Calculated properties

Crystal & Space group & Functional & States at the Fermi level [per eV per atom] \\
\hline
BaCaGe2 & Pnma & DFT-r2SCAN & 0.24 \\
Y2IrGa3 & Cm & DFT-r2SCAN & 0.56 \\